formula & space group & method & net magnetic moment [μB/atom] \\
\hline
Hf$_{2}$Y$_{2}$O$_{5}$Se$_{2}$ & I4/mmm, #139 & r²SCAN & 0.0 \\